| compound | space group | theory | local spin moment on Ru [μ_B] |
|---|---|---|---|
| layered perovskite RuSr2O4 | I4/mmm | revTPSS | 0.62 |